Calculated properties

Mg1 N2 Sn1 (P3m1); PET-MAD-S 1.6 (machine-learned potential); volume per atom: 14 Å³/atom
In2Ga2P3As (R3m), +3% uniaxial strain along [0001], other dimensions held; HSE06; calculated minimum direct band gap: 0.740 eV
Ag1 Cl6 Cs2 Y1 (Fm3̄m); GLLB-SC; direction-averaged hole mass mh (harmonic mean): 0.946 m_e
Al4 Bi1 Sb3 (Cm); PBE+D3 (remark: doubtful: it includes the strain energy of another functional's geometry); ΔHf: -0.1 eV per atom
Mo1 Pt1 Ti2 (Fm3̄m); GGA-PBE; volume per atom: 16 Å³/atom
Mo1 N2 Nb1 (P6̄m2), in the WMoN₂ lattice; LAK; calculated band-gap energy: 0.0 eV
Cu1 Ga1 S2 (R3̄m), biaxial ε∥ = -3%, (0001) plane; LDA; calculated band-gap energy: 0.0 eV [measured: unstrained Cu1 Ga1 S2 (chalcopyrite, I-42d): band gap = 2.43 eV (direct)]
Al3 In1 P4 (R3m); GGA-PBE; unit-cell parameter a: 3.969 Å; unit-cell parameter c: 38.97 Å; mass density: 2.995 g/cm3; mean nearest-neighbour distance: 2.399 Å; shortest In–neighbor distance in the first coordination shell: 2.502 Å; maximum first-shell In–neighbour separation r_max: 2.572 Å
La1 Pt5 (P6/mmm); rev-vdW-DF2; near-Fermi-level density of states (DOS, window half-width ≈ 0.2 eV): 0.717 states/eV per atom
PbFI, sheet, +0.75% biaxial strain in its plane; HSE06; calculated band-gap energy: 3.2 eV
N2 Ta1 W1 (Pmm2), biaxial ε∥ = -0.75%, (001) plane; MACE-MPA-0 (machine-learned potential); volume per atom: 10 Å³/atom
Cs2KCo2F9 (P63/mmc); PBE+U; ΔHf: -2.6 eV per atom
Al1 Au2 Cu2 In1 (P6̄m2), in the Co₂Cu₂InAl lattice; GGA-PBE; electronic DOS g(EF): 0.172 states/eV per atom
Au1 Cd1 Si1 (Fmmm); GGA-PBE; calculated band-gap energy: 0.0 eV
Bi2Sb2Se3Te3 (Cm), -1.5% biaxial strain in the (001) plane; PET-MAD-S 1.6+D3(BJ) (machine-learned potential); volume per atom: 30 Å³/atom
Al2 Ga1 In1 O6 (Cm), -0.5% strain applied along the [100] axis; GGA-PBE; calculated minimum direct band gap: 2.346 eV
In1 N2 Sc1 (R3̄m); PET-MAD-S 1.6+D3(BJ) (machine-learned potential); stiffness matrix element C44: 95.52 GPa; Hill-averaged Poisson ratio: 0.252; aggregate compressional wave velocity VP: 7.371 km s⁻¹; polycrystalline transverse sound velocity: 4.247 km s⁻¹; Debye temperature derived from elastic moduli: 617.2 K
B2 N1 P1 (R3m); LDA (remark: without LO-TO splitting); highest-frequency Γ mode without LO–TO splitting: 1014 1/cm
La2FeGaO6 (P4/mmm); GGA-PBEsol (remark: doubtful); largest single-site spin moment (m_max): 2.055 Bohr magnetons
Al2 In1 O6 Sc1 (Imm2); GGA-PBEsol (remark: without LO-TO splitting); highest-frequency Γ mode without LO–TO splitting: 736 1/cm
In2 Se1 Te1 (P4/mmm); r²SCAN (remark: doubtful: the k-mesh, or the interpolation on it, may be too coarse); near-Fermi-level density of states (DOS, window half-width ≈ 0.2 eV): 0.476 states/eV per atom; average Fermi velocity: 6.843 10⁵ m/s
Zn2Al2O5 (P63/mmc); GGA-PBEsol; unit-cell parameter a: 3.087 Å; unit-cell parameter c: 22.31 Å; mass density: 4.776 g/cm3; mean nearest-neighbour distance: 1.915 Å; shortest O–neighbor distance in the first coordination shell: 1.782 Å; maximum first-shell O–neighbour separation r_max: 2.004 Å
Ag1 Cu1 S1 (Pnma); GGA-PBE (remark: doubtful); CBM effective mass: 1.00 m_e
Bi1 P1 Pb1 Sn1 (R3m); PET-MAD-S 1.6 (machine-learned potential) (remark: doubtful: it relaxed to a cell whose proportions differ from the given one's by over 8%); ΔHf: 0.3 eV per atom